DFT results

Within r²SCAN, CdAu₂Pd₃ (C2/m, monoclinic) is found to have a phonon-limited resistivity at 300 K along the best direction in r2SCAN of 2.85 μΩ cm.